Simulation summary

Na$_2$MoO$_4$ in Fd-3m
functional: WC
calculated minimum direct band gap: 4.483 eV
lab value: optical gap = 4.57 eV (absorption edge from [F(R)hv]^2 plot, UV-Vis diffuse reflectance)

SrGaGeH in P3m1, +2% biaxial strain in the (10-10) plane
functional: HSE06@PBE
calculated minimum direct band gap: 0.696 eV

SrTeO$_3$ in P2$_1$/m, on the lattice of BaTeO3
functional: GGA-PBEsol
calculated minimum direct band gap: 2.533 eV

GaPN$_2$O in Cm, +1.5% biaxial strain in the (001) plane
functional: HSE06@PBE
calculated minimum direct band gap: 5.081 eV

indium gallium aluminum antimonide InGaAl2Sb4 in Cm, No. 8, -0.5% uniaxial strain along [001]
functional: PBE+D3
calculated minimum direct band gap: 0.500 eV

rock-salt NaCl
functional: HSE06@PBE
calculated minimum direct band gap: 6.278 eV
lab value: band gap = 8.5 eV (NaCl type)

Ba3CdP2O in P4/mmm
functional: HSE06@PBE
calculated minimum direct band gap: 1.255 eV

4H-ZnS, -1.6% biaxial strain in the (0001) plane
functional: WC
calculated minimum direct band gap: 1.876 eV
lab value: unstrained ZnS (4H, P63mc): band gap = 3.85 eV